- zinc-blende Al0.75Sc0.25N co-doped with 8.33% Be on the cation sublattice and 8.33% O on the anion sublattice, zero external stress, random alloy modelled by one Al32Sc12Be4N44O4 SQS: r²SCAN+rVV10 (remark: not checked against measurements) a-axis length 4.460 Å
- gas-phase protolysis Ni(Me-amd)2 + N2H4 → Ni(Me-amd)(NH2NH) + HMe-amd, HMe-amd: N,N'-dimethylacetamidine, Me-amd: N,N'-dimethylacetamidinate: ωB97X-D3(BJ) ΔrS(298 K, 1 bar) 23.8 J/(mol K), zero-point vibrational energy contribution to the heat of reaction 3.6 kJ/mol
- regular O site near the HfO2/Si(001) interface, 0.1 Å into the amorphous HfO2 from interface 2, the lower (001) face of Si against HfO2, total charge +1, reaction: H in a bond of the channel → H on the interface's O: HSE06 (remark: one path at one site in one model; an end point may not be fully relaxed; more than one step, with one saddle converged; not checked against measurements) forward barrier height 1.44 eV
- hydroxylated monoclinic ZrO2(-111), with 4.5 bridging OH per nm², C atom (in C6H4N3; bonded to H and 2 C; one of 4 alike) of reacted benzotriazole (split into C6H4N3 (on Zr) and H (on O)), coverage 0.75 per nm²: r²SCAN ΔSCF on r²SCAN+rVV10 geometries (remark: not checked against measurements; other products may be lower) core-level C 1s binding-energy shift (relative to C bonded to H and 2 C in gaseous benzotriazole, a mean over 4 such atoms) -0.98 eV, initial-state part of the C 1s shift (relative to C bonded to H and 2 C in gaseous benzotriazole, a mean over 4 such atoms) 0.03 eV, final-state (screening) part of the C 1s shift (relative to C bonded to H and 2 C in gaseous benzotriazole, a mean over 4 such atoms) -1.01 eV
- (0001)-oriented β-Si3N4 with 6.0 OH and 6.0 NH surface species per nm², band of the Si-O stretch of OH bonded to Si (3 modes per cell) at the reacting site after the step O-H* + Hf(NMe2)4 → O-Hf(NMe2)3* + HNMe2, 1.5 nm² supercell: r²SCAN+rVV10 (remark: not checked against measurements; the product may have lower forms) infrared intensity I⊥ (per cell, field perpendicular to the surface plane) 54 km/mol
- GaN(0001), with OH on three in four of the top Ga atoms and H2O on the rest, Si atom (in Cl5Si2; bonded to 2 Cl and Si, and to O of the surface) of the adsorbed product of the step O-H* + Si2Cl6 → O-Si(SiCl3)Cl2* + HCl (SiCl3 = trichlorosilyl), coverage 0.95 per nm²: HSE06 ΔSCF on r²SCAN+rVV10 geometries (remark: its lab check passed, but had no case like this; the slab has an unscreened polarization field; the surface is metastable, as it has a lower form; the slab's own field lowers the top's lines by roughly 0.2 eV against the substrate's; the product may have lower forms) BE(Si 2p3/2) relative to E_vac of the surface prior to adsorption (single-line experimental calibration) 107.30 eV
- monoclinic Ga2O3, Be-Li pair (Be(Ga)–Li(i)), charge 0, on the Ga site with 4 O at 1.84 to 1.87 Å, atom: Li with 4 O at 1.79 to 1.94 Å, 1 Ga at 2.26 Å and 1 Be at 2.27 Å, part of the defect: PBEsol ΔSCF on r²SCAN geometries (remark: such values missed their lab check, which had only other elements) Li 1s core-level binding energy shift relative to substitutional Li on the Ga site in charge state -2 1.27 eV
- rhombohedral BaTiO3 (R3m), Ca on Ti's site, in the growth that favours it most, with chemical potentials relative to the elements of -5.31 eV for Ca and -8.9 eV for Ti: r²SCAN with HSE06 band edges (remark: not checked against measurements) defect formation energy at the valence band maximum (q = 0) 2.43 eV, defect formation energy at the valence band maximum (q = -2) 3.85 eV, formation energy (EF = Eg/2) -0.11 eV
- zircon (O4SiZr), N-Y pair (NO–YZr), charge 0, spin 1, about Cs symmetry, nucleus: O with 1 Si at 1.63 Å and 2 Zr at 2.15 to 2.30 Å, 2.6 Å from the atom with the most spin, mean of 2 alike: HSE06 ¹⁷O principal hyperfine coupling constant (smallest in magnitude) -2.58 MHz, ¹⁷O A-tensor eigenvalue of intermediate magnitude -2.72 MHz, oxygen-17 hyperfine interaction tensor eigenvalue farthest from zero -19.7 MHz, A_iso^core(¹⁷O) 4.47 MHz
- alpha-quartz O2Si (P3_221, trigonal), Ge-vacancy pair (GeSi–VO), ground-state structure at each charge state q: DD-r²SCAN (remark: not checked against measurements) relaxation volume in charge state 0 -7.3 Å3, strain derivative of the formation energy in charge state 0 under tensile biaxial strain in the (001) plane 30 meV/%, strain sensitivity of the defect formation energy under [100] uniaxial tensile stress, signed minimum over orientations (q = 0) 2 meV/%, strain derivative of the defect formation energy for uniaxial stress along [100] (tensile strain positive), charge state 0, maximum over defect orientations 33 meV/%
- HF-containing peracetic acid (aq) oxidation of the Ge-Si bond of GeH(SiH3)(OH)-SiH3 (SiGe cluster model), 1 mol dm⁻³ preassociated etchant, 3 further water molecules treated explicitly, oxidation in more than one elementary step: ωB97M-V/SMD//B3LYP-D4 (remark: this method missed its lab check; ωB97M-V's barriers for Ge and SiGe are far above those from measured etch rates) gas-phase electronic component of the free-energy barrier at 25 °C 20.6 kJ/mol, implicit-solvent correction to the activation free energy at 25 °C 0.4 kJ/mol, zero-point vibrational energy (ZPVE) contribution to the Gibbs energy of activation at 25 °C 3.7 kJ/mol, finite-temperature enthalpy correction to the Gibbs free energy barrier (without ZPVE) at 25 °C -2.2 kJ/mol, entropy term (-TΔS) of the free energy barrier at 25 °C 58.5 kJ/mol
- α-Al2O3 (R-3c), Ga on Al's site next to a vacancy of Al, charge -2, spin 1/2, about C1 symmetry, nucleus: Al with 6 O at 1.83 to 2.00 Å, 2.0 Å from the atom with the most spin: r²SCAN on HSE06 geometries ²⁷Al CQ 4.40 MHz, spin-up minus spin-down electron count in the atom's Voronoi cell -0.006 electrons
- wurtzite AlN (P6_3mc, hexagonal), Li-Sc pair (LiAl–ScAl), charge 0, spin 1, about Cs symmetry, nucleus: Al with 4 N at 1.87 to 1.88 Å, 1.88 Å from the atom with the most spin, mean of 2 alike: r²SCAN on HSE06 geometries ²⁷Al CQ 2.83 MHz, spin-up minus spin-down electron count in the atom's Voronoi cell -0.005 electrons
- single Fe adatom on 4H-SiC(0001), with one H on each top Si atom, allowing chemical reaction with the surface: rev-vdW-DF2 (remark: the same calculation in r2SCAN+rVV10 missed its lab check; it reacts with the surface, and a lower structure may well be missing) E_bind vs. free atom (> 0 if bound) 2.07 eV
- SiHI2 on Ni-terminated δ-Ni2Si(100) (b < a < c setting) with 15.3 Si nm⁻² preadsorbed, 1.05 nm² surface supercell: r²SCAN+rVV10//rev-vdW-DF2 (remark: the same calculation in rev-vdW-DF2 missed its lab check on clean surfaces) formation energy w.r.t. HI(g) + SiH4(g) + H2(g) -2.48 eV
- a-InGaZnO (In:Ga:Zn = 4:1:1), In atom (bonded to 5 O; 3.76 Å from the defect) at an O vacancy holding one H (charge -1; as H on metal; the missing O was bonded to 4 In; nearest metals In at 1.8 Å, In at 2.1 Å, In at 2.5 Å, In at 2.5 Å and Ga at 3.4 Å): LAK on r²SCAN geometries (remark: such values missed their lab check, which had only other elements; a learned potential made the glass; it may ionize in a larger cell; metals trap two of the electrons, and in HSE06 such forms are almost never as stable as charge +1) quadrupole coupling constant C_Q of ¹¹⁵In 237 MHz
- monoclinic HfO2, La-Li pair (La(Hf)–Li(i)), charge +1, spin 1/2, about C1 symmetry, nucleus: Hf with 7 O at 1.99 to 2.26 Å, 2.23 Å from the atom with the most spin: PBEsol on HSE06 geometries spin-up minus spin-down electron count in the atom's Voronoi cell -0.009 electrons
- Ir(CH2CHCH2)2 adsorbed on Ir(100): rev-vdW-DF2 (remark: this method missed its lab check) formation energy E_f with respect to solid iridium and gaseous CH4 and H2 3.58 eV
- a-InGaZnO (In:Ga:Zn = 1:1:4), O atom (of a hydroxyl; neighbours Zn at 2.04 Å (which has 4 O), Zn at 2.16 Å (6 O), Zn at 2.19 Å (4 O); H at 0.964 Å; 0.96 Å from the defect) at interstitial H (charge -1; as a hydroxyl; nearest metals Zn at 2.5 Å, Zn at 2.7 Å, Zn at 2.8 Å, Zn at 2.8 Å and Ga at 3.0 Å): HSE06 on r²SCAN geometries (remark: such values missed their lab check; a learned potential made the glass; metals trap two of the electrons, and in HSE06 such forms are almost never as stable as charge +1) ¹⁷O QCC (C_Q) -7.75 MHz, asymmetry parameter η of the electric field gradient tensor 0.46
- amorphous In-Ga-Zn oxide (In:Ga:Zn = 3:2:1), O atom (bonded to 2 In and 1 Ga; to 2 In and 2 Ga without the defect; 2.98 Å from the defect) at an O vacancy holding one H (charge +1; as H on metal; the missing O was bonded to 1 In, 1 Ga and 2 Zn; nearest metals Ga at 1.9 Å, Zn at 2.3 Å, In at 2.5 Å, Zn at 2.6 Å and Ga at 3.2 Å): LAK on r²SCAN geometries (remark: such values missed their lab check; a learned potential made the glass; includes a lasting rearrangement of the glass) ¹⁷O QCC (C_Q) 4.81 MHz
- c-In2O3, Ir substituting for In (IrIn), charge +2, spin 1, on the In site with 6 O at a mean 2.18 Å, about Ci symmetry, nucleus: In with 6 O at 2.10 to 2.41 Å, 3.39 Å from the atom with the most spin, mean of 2 alike: r²SCAN on HSE06 geometries ¹¹⁵In nuclear quadrupole coupling constant 213 MHz, spin-up minus spin-down electron count in the atom's Voronoi cell 0.011 electrons
- a-InGaO (In:Ga = 3:1), In atom (bonded to 6 O; 3.05 Å from the defect) at interstitial H (charge +1; as a hydroxyl; nearest metals In at 2.5 Å, In at 2.7 Å, In at 2.9 Å, In at 3.0 Å and In at 3.1 Å): r²SCAN (remark: such values missed their lab check, which had only other elements; a learned potential made the glass; the sign means little, as η is near 1) quadrupole coupling constant C_Q of ¹¹⁵In -187 MHz, asymmetry parameter η of the electric field gradient tensor 0.97
- a-GaZnO (Ga:Zn = 2:1), Zn atom (bonded to 4 O; 3.73 Å from the defect) at interstitial H (charge -1; as H on metal; nearest metals Ga at 1.6 Å, Ga at 2.7 Å, Zn at 2.8 Å, Zn at 3.0 Å and Ga at 3.0 Å): r²SCAN (remark: such values missed their lab check; a learned potential made the glass; usually not the lowest form at this charge; includes a lasting rearrangement of the glass) ⁶⁷Zn quadrupole coupling constant (C_Q) 23.1 MHz, asymmetry parameter η of the electric field gradient tensor 0.25
- NbSi2 (niobium silicide) (P6_222, hexagonal), C40, tension ∥ [0001], all other σij = 0: r²SCAN (remark: not checked against measurements; in r2SCAN an instability sets in before the peak) engineering tensile strain at peak stress 20 %